## gas-phase dissociative ionization e⁻ + AlMe2(GeH3) → AlMe2 + GeH3⁺ + 2 e⁻
B2GP-PLYP-D3(BJ)//ωB97X-D3(BJ) results
remark: not checked against measurements
thermodynamic energy threshold E$_{thr}$ at 0 K: 10.90 eV

## Ta(NtBu)(NEt2)3 adsorbed on bare Si(100), with buckled dimers (p(2×2)), non-dissociative adsorption, θ = 0.42 nm⁻²
rev-vdW-DF2//r²SCAN+rVV10 results
remark: the same calculation in r2SCAN+rVV10 missed its lab check; at best metastable, as a reacted form is lower in r2SCAN+rVV10
electronic adsorption energy ΔE$_{ads}$, exothermic negative: -3.02 eV

## organosilicate glass (SiCOH) with CH2 as a quarter of its bridges (modelled as Si32C16O48H32), reaction Si-C + H2 → Si-H + H-C of one molecule with one Si-C bond, mean over 3 typical bonds
rev-vdW-DF2 on r²SCAN+rVV10 geometries results
remark: the same calculation in r2SCAN+rVV10 missed its lab check on reaction energies; the glass is a bond-switching model
ΔE$_{rxn}$ (vs. free molecule + empty glass, negative = favourable): 0.55 eV

## gas-phase reaction GeMe3F → GeMe3 + F
CCSD(T)//PBE0-D3(BJ) results
bond dissociation enthalpy, ΔH_298: 560.9 kJ/mol

## bare W(110) surface, inhibitor layer of (diethylamino)trimethylsilane (bound by SiMe3(NEt2) → SiC7H18N* + ½ H2), 1.48 nm² of surface per supercell
rev-vdW-DF2//r²SCAN+rVV10 results
remark: r2SCAN+rVV10 missed its lab check on layers' densities and losses
coverage-dependent reaction energy per added molecule (0 to 0.7 molecules per nm²): -1.26 eV
coverage-dependent reaction energy per added molecule (0.7 to 1.3 molecules per nm²): -1.06 eV
coverage-dependent reaction energy per added molecule (1.3 to 2 molecules per nm²): -0.94 eV

## BF$_{3}$(ads) on a-SiO$_{2}$, OH site density 4.1 /nm², non-dissociative adsorption, θ = 0.69 nm⁻²
r²SCAN+rVV10 results
remark: this method missed its lab check; one small patch, and a learned potential made the glass; the surface is metastable, as it has a lower form; at best metastable, as a reacted form is lower in r2SCAN+rVV10
electronic adsorption energy ΔE$_{ads}$, exothermic negative: -0.85 eV

## amorphous Si$_{3}$N$_{4}$ with 4.3×10¹⁴ cm⁻² NH$_{2}$ and 4.3×10¹⁴ cm⁻² NH, diethyl sulfide adsorbed, A = 1.16 nm², P = 10 Pa
transition-state theory on ωB97M-V//r²SCAN+rVV10 results
remark: not checked against measurements; one patch of a glass that a learned potential made; the slab has a lower form
log10 of the equilibrium fractional coverage by the intact molecule at 250 °C, ignoring reactions: -6.1

## amorphous InGaZnO$_{4}$, O atom (bonded to 2 In and 1 Ga; 3.04 Å from the defect) at an O vacancy (charge +2; the missing O was bonded to 2 In and 1 Zn; nearest metals In at 2.2 Å, Ga at 2.4 Å, Zn at 2.7 Å, Ga at 3.0 Å and In at 3.0 Å)
LAK on r²SCAN geometries results
remark: such values missed their lab check; a learned potential made the glass
¹⁷O quadrupolar coupling constant C_Q: 5.47 MHz

## *Ti(CH$_{3}$)Cl$_{3}$ → *TiCl$_{3}$ + *CH$_{3}$ on the Si-terminated (111) facet of C54-TiSi$_{2}$
RPBE//rev-vdW-DF2 results
remark: the surface itself rearranges
activation barrier relative to the adsorbed reactant: 0.42 eV
transition-state level on the energy profile, with the gas-phase reactant as zero: 0.51 eV

## gas-phase protolysis WH2Cp2 + HCl → WHCp2Cl + H2
r²SCAN-D4//ωB97X-D3(BJ) results
remark: the same calculation in ωB97M-V missed its lab check on transition metals' reaction enthalpies
enthalpy change of the reaction at 298 K: -58.9 kJ/mol

## O adatom on clean Ag(111), coverage of 0.87 nm⁻²
r²SCAN+rVV10 results
remark: this method missed its lab check
electronic adsorption energy ΔE$_{ads}$, exothermic negative: -3.47 eV
E$_{ad}$ referenced to 0.5 O$_{2}$: -0.64 eV

## interstitial hydrogen in amorphous indium gallium zinc oxide (In:Ga:Zn = 2:1:2), mean over 7 sites with 1 In and 1 Zn nearby
HSE06 results
remark: a learned potential made the glass; probably too shallow; leaves out levels buried in the valence band
ε$_{occ}$(H) − E$_{CBM}$, q = -1: -1.79 eV

## polar orthorhombic (Pca21) Hf0.5Zr0.5O2 with Gd on 6.25% of the cation sites and compensating vacancies on 1.56% of the O sites, clamped to the polar phase's (111) plane at -2% biaxial strain, in its own lowest orientation, one quasi-random Hf15Zr15Gd2O63 cell
r²SCAN+rVV10 results
effective coordination number of Gd: 6.4
mean bond length at Gd sites: 2.278 Å
effective coordination number of Hf: 6.7
mean bond length at Hf sites: 2.118 Å
effective coordination number of Zr: 6.6
mean bond length at Zr sites: 2.129 Å

## the reaction Mo(CH3NCH2)* → Mo* + CH3NCH2* on Mo(110)
harmonic transition-state theory on RPBE//rev-vdW-DF2 results
base-10 logarithm of the forward reaction rate constant in s⁻¹ at 200 °C: 8.0
base-10 logarithm of the forward reaction rate constant in s⁻¹ at 300 °C: 8.9
base-10 logarithm of the forward reaction rate constant in s⁻¹ at 400 °C: 9.6
log10 of the reverse rate coefficient in s⁻¹ per surface site at 300 °C, for unit coverages of the reacting species: 6.7

## Si_Al–C_N pair at the 180° (10-10) domain wall in wurtzite AlN, {10-10} inversion domain boundary, IDB* structure, charge state q = 0, defect at (0.333, 0.667, 0) and (0.333, 0.667, -0.5) in fractions of the nonpolar parent cell, defect coverage one per 93 Å²
PBEsol on r²SCAN+rVV10 geometries results
remark: not checked against measurements
defect–domain-wall binding energy (positive = attractive): 0.117 eV
absolute energy difference between the two domains: 0.702 eV

## polar orthorhombic (Pca21) ZrO2 with Sc on 6.25% of the cation sites and compensating vacancies on 1.56% of the O sites, (001) film at +3% biaxial strain, one quasi-random Zr30Sc2O63 cell, single domain, axis 1 the long one and 3 along the polarization as counted from fluorite
PBEsol results
remark: not checked against measurements
piezoelectric tensor element e33: -2.34 C/m2
piezoelectric tensor element e31: -3.55 C/m2
piezoelectric tensor element e32: -2.30 C/m2
piezoelectric tensor element e15: -0.70 C/m2
piezoelectric tensor element e24: 0.43 C/m2